Computed values

Within r2SCAN+rVV10, Ti₄C₃O (Cmmm) is found to have a formation energy per atom of -1.57 eV per atom.
Within HSE06, Zn₂LaPtGa (I4mm) (remark: doubtful: it includes the strain energy of another functional's geometry) is found to have a formation energy per atom of -0.72 eV per atom.
Cd₃Hg₃S₄Se₂ (P3m1) was studied in vdW-DF3-opt2, where its formation energy per atom equals -0.43 eV per atom.
Zn4SeS2Te (Cm) was studied in SOGGA (remark: doubtful: it includes the strain energy of another functional's geometry), where its formation energy per atom equals -0.57 eV per atom.